DFT results

PBEsol run on amorphous SiO2 with 4.1 OH per nm², band of the rock of CH3 bonded to Si (mixed with the motion of the slab's own bonds; the 3rd highest in wavenumber of 3 such; one mode per cell) at the reacting site after the step O-H* + SiMe3Cl → O-SiMe3* + HCl, 1.5 nm² cell (remark: such values missed their lab check in r2SCAN+rVV10; one small patch, and a learned potential made the glass; the product may have lower forms; less sure, as it couples to atoms that were held) finished: harmonic vibrational frequency = 625 cm-1
PBEsol at r²SCAN's lattice run on monoclinic HfO2 (P21/c), Ca on Hf's site next to N on O's site, charge +3, at a 3-fold site of O, C1 symmetry, local vibrational mode: the highest of 2 (remark: its lab check passed, but had no case like this; the structure may be metastable in r2SCAN) finished: harmonic wavenumber for a supercell of 96 lattice sites with single-k-point sampling = 977 cm-1